According to PBEsol on HSE06 geometries, an Au–Sn defect pair (Au_Si–Sn_Si) in diamond cubic silicon (Fd-3m, cubic) (charge +1, spin 1, about C3v symmetry, nucleus: Si with 4 Si at 2.36 to 2.37 Å, 5.73 Å from the atom with the most spin, mean of 3 alike) (remark: the ground state is unsure; the isotropic part lacks core polarization) has an A_iso(²⁹Si) of -4.98 MHz and an axial spin-dipolar term b of the ²⁹Si A-tensor (A∥ = a_iso + 2b) of -1.51 MHz.
According to PBEsol on HSE06 geometries, Be on the Si site in 4H-silicon carbide (P6_3mc, hexagonal) (4H polytype, charge 0, spin 1, on the hexagonal site of Si, about Cs symmetry, nucleus: Si with 4 C at 1.87 to 1.90 Å, 1.87 Å from the atom with the most spin, mean of 2 alike, the lower in isotropic coupling's size of 2 such) (remark: the isotropic part lacks core polarization) has an A_iso(²⁹Si) of 5.12 MHz and an axial spin-dipolar term b of the ²⁹Si A-tensor (A∥ = a_iso + 2b) of -0.79 MHz.